With r2SCAN, we obtain for an O-site vacancy complexed with a substitutional Hf impurity at the Al site in alpha-Al2O3 in #167 (charge -3) (remark: such values missed their lab check, which had only other elements) an Al 2p EB(defective) − EB(pristine) in the initial-state picture for an atom 1.8 Å from the defect centre of -3.06 eV, an Al 2p EB(defective) − EB(pristine) in the initial-state picture for an atom 2.1 Å from the defect centre of -2.47 eV, an Al 2p EB(defective) − EB(pristine) in the initial-state picture for an atom 2.2 Å from the defect centre of -2.60 eV and an Al 2p EB(defective) − EB(pristine) in the initial-state picture for an atom 2.9 Å from the defect centre of -1.23 eV.